Computed values

Crystal & Space group & Case & Method & Remark & Result \\
\hline
tetragonal PdS & - & magnesium substituting for palladium (MgPd) (site 2 of 3), 1-in-16 replacement & rev-vdW-DF2 & - & calculated HOMO-LUMO gap 0.120 eV \\
Pb1 S1 Se1 Sn1 & Cm & arsenic substituting for sulfur (AsS) (site 1 of 2), 1-in-9 replacement & optPBE-vdW & - & calculated HOMO-LUMO gap 0.000 eV \\
graphite (C) & P6$_3$/mmc & substitutional chlorine dopant (ClC) (site 2 of 2), 1.56% Cl substitution & vdW-DF2 & - & calculated HOMO-LUMO gap 0.000 eV \\
BaSrW$_2$O$_8$ (barium strontium tungsten oxide) & I$\bar{4}$m2 & neutral oxygen monovacancy (VO) (site 2 of 2), 36 atoms/cell & rev-vdW-DF2 & - & calculated HOMO-LUMO gap 2.009 eV \\
hexagonal GaTe & P6$_3$/mmc & zirconium substituting for gallium (ZrGa), 1-in-16 replacement & LDA & - & calculated HOMO-LUMO gap 0.000 eV \\
Ge4 Si7 Sn5 & Pm & aluminum substituting for germanium (AlGe) (site 2 of 4), 12.5% Al substitution & LDA & - & calculated HOMO-LUMO gap 0.000 eV \\
W2S2SeTe & P3m1 & As substituting for Te (site 2 of 2), 1 in 6 & HSE06 & - & calculated HOMO-LUMO gap 0.000 eV \\
AcZn$_2$VN$_4$ (actinium zinc vanadium nitride) & I$\bar{4}$2m & neutral nitrogen monovacancy (v$_{\mathrm{N}}$), 32 atoms/cell & HSE06 & - & calculated HOMO-LUMO gap 0.981 eV; net spin magnetization integrated over the cell 1 μB; maximum local spin moment 0.783 μB \\
Rb$_4$K$_2$Fe$_2$O$_5$ (rubidium potassium iron oxide) & Cm & aluminum substituting for iron (AlFe) (site 1 of 2), 1-in-4 replacement & DSH & - & calculated HOMO-LUMO gap 1.566 eV; net spin magnetization integrated over the cell 3 μB; maximum local spin moment 3.751 μB \\
Na3BS3 & C2/c & P substituting for S (site 2 of 2), 1 in 12 & PBEsol & - & calculated HOMO-LUMO gap 0.434 eV \\
In5Ga2P5As2 & Cm & Ge substituting for Ga (next to 4 P), 1 in 6 & HSE06 & - & calculated HOMO-LUMO gap 0.000 eV \\
ZrTiSnS6 & P3m1 & neutral Sn interstitial, 36-atom cell & rVV10 & doubtful: the moment doesn't fit the electron count, so bands are partly filled on this k-mesh & calculated HOMO-LUMO gap 0.000 eV \\
I1 K1 O6 Pt1 & P312 & fluorine substituting for oxygen (FO), 1-in-18 replacement & r²SCAN+D3(BJ)-ATM & - & calculated HOMO-LUMO gap 0.743 eV \\
MoTe$_2$ (molybdenum telluride) & P$\bar{6}$m2 & arsenic substituting for tellurium (AsTe) (site 2 of 3), 16.7% As substitution & HSE06 & - & calculated HOMO-LUMO gap 0.000 eV \\
MgHg$_6$Te$_7$ (magnesium mercury telluride) & Cm & neutral mercury interstitial (Hg$_{\mathrm{i}}$), 42 atoms/cell & HSEsol & - & calculated HOMO-LUMO gap 0.190 eV \\
Mo1 S1 Te1 & P3m1 & selenium substituting for sulfur (SeS) (site 1 of 3), 1-in-12 replacement & r²SCAN+D3(BJ) & - & calculated HOMO-LUMO gap 0.000 eV \\